- monoclinic InGaTe2 in Pm: GGA-PBEsol N(E) within ~0.4 eV of EF 0.408 states/eV per atom
- C14 HfAl2 in P6_3/mmc: GGA-PBEsol N(E) within ~0.4 eV of EF 0.357 states/eV per atom
- trigonal Pt2SSe2Te in P3m1, neutral S-on-Se antisite (site 2 of 2), 24-atom supercell: PBE+D3(BJ) N(E) within ~0.4 eV of EF 0.286 states/eV per atom
- orthorhombic monostrontium ruthenate in Cmcm, neutral H interstitial, 30-atom supercell: optB88-vdW N(E) within ~0.4 eV of EF 0.631 states/eV per atom
- KSc3VP4 in P-43m, neutral K vacancy, 36-atom cell: revPBE (remark: doubtful) N(E) within ~0.4 eV of EF 0.913 states/eV per atom
- VW2NbS8 in Pmm2, neutral V-on-W antisite (site 2 of 2), 24-atom cell: PBE+D3(BJ) N(E) within ~0.4 eV of EF 0.429 states/eV per atom, spin polarization near the Fermi level -10.81 %, cell spin magnetic moment 2.67 Bohr magnetons, largest single-site spin moment (m_max) 0.697 Bohr magnetons
- TaWMoSi6 in Fmm2: BLYP (remark: doubtful: the average over energy may be far from the value at the Fermi level itself, and can even change the other way) N(E) within ~0.4 eV of EF 0.259 states/eV per atom
- monoclinic Hf2Ti4C3N3 in Cm, neutral vacant C site (next to 1 Hf and 5 Ti), 36-atom supercell: r2SCAN meta-GGA N(E) within ~0.4 eV of EF 0.282 states/eV per atom
- D03 triiron silicide, Ge at the Si position, sublattice concentration 1/8: DFT-LDA N(E) within ~0.4 eV of EF 0.985 states/eV per atom, cell spin magnetic moment 31.77 Bohr magnetons, largest single-site spin moment (m_max) 2.311 Bohr magnetons
- cubic TiCrCo4 in F-43m, Zr at the Ti position, sublattice concentration 1/4: GGA-PBE N(E) within ~0.4 eV of EF 1.436 states/eV per atom, spin polarization near the Fermi level -14.77 %, cell spin magnetic moment 30.53 Bohr magnetons, largest single-site spin moment (m_max) 2.742 Bohr magnetons
- B2NAs in Cm: GGA-PBEsol N(E) within ~0.4 eV of EF 0.051 states/eV per atom
- orthorhombic Hf4C3N in Cmmm, S at the N position, sublattice concentration 1/4: GGA-PBEsol N(E) within ~0.4 eV of EF 0.200 states/eV per atom
- Ti5Se4 in I4/m, neutral Ti interstitial, 27-atom cell: GGA-PBE N(E) within ~0.4 eV of EF 0.763 states/eV per atom
- zinc-blende GaBi in F-43m, Ge substituting for Ga, 1 in 16: GGA-PBE N(E) within ~0.4 eV of EF 0.124 states/eV per atom
- WC-type tantalum(III) nitride, -1% biaxial strain in the (0001) plane: GGA-PBEsol N(E) within ~0.4 eV of EF 0.049 states/eV per atom
- PbSn2O3 in P21/m, Bi substituting for Sn (site 2 of 2), 1 in 8: PBE+D3(BJ) N(E) within ~0.4 eV of EF 0.087 states/eV per atom